Calculated properties

formula	symmetry	system	method	surface energy [J/m²]
NbTc intermetallic	Pm$\bar{3}$m	(111) facet	r²SCAN	3.20
Th2Ru3Ir3B4	P6/mmm	(0001) surface	r²SCAN	2.20
Be2TiO4	R-3	(3-1-21) surface	r²SCAN	1.22
Th$_2$Ru$_3$Os$_3$B$_2$ (thorium ruthenium osmium boride)	R$\bar{3}$m	(10$\bar{1}$1) facet	r²SCAN	2.49
Zr$_3$Tl intermetallic	Pm$\bar{3}$n	(211) facet	r²SCAN	1.64
Ta$_4$CoIr intermetallic	I422	(211) facet, no spin	r²SCAN	2.67
Ti$_5$Al$_3$ intermetallic	I4/mmm	(001) facet	r²SCAN	2.08
Nb$_2$Si (niobium silicide)	I4/mcm	(112) facet	r²SCAN	2.44
Ag3Au2Cd	P-62m	(11-20) surface	r²SCAN	0.89
CuAl2-type dimolybdenum boride	-	(112) facet	r²SCAN	3.25
YAu$_2$Ga$_2$ intermetallic	I4/mmm	(114) facet	r²SCAN	1.05
LuNbOs2	Fm-3m	(110) surface	r²SCAN	2.42